First-principles data

K2Cu2ThS4 in C2/m
functional: r2SCAN
average self-force constant of K: 31 N/m
average self-force constant of Cu: 47 N/m
average self-force constant of Th: 198 N/m
average self-force constant of S: 101 N/m

As3YZn3 in P63/mmc
functional: r2SCAN
formation energy per atom: -0.68 eV/atom

AgF4Hg in I4/mcm
functional: r2SCAN
remark: without LO-TO splitting
highest phonon wavenumber at q = 0 (without LO–TO splitting): 432 cm^-1

RuSi2 in Cmce, temperature: 600 K
functional: r2SCAN
lattice component of thermal conductivity (κl): 9.6 W/m-K
isotopically pure κph: 9.8 W/m-K
lattice thermal conductivity including grain-boundary scattering (100 nm grains): 6.9 W/m-K
lattice thermal diffusivity (D_lat): 3.4 mm²/s
ρc_v: 2.84 MJ/(m³ K)
Cv-weighted anharmonic phonon linewidth as % of frequency: 0.86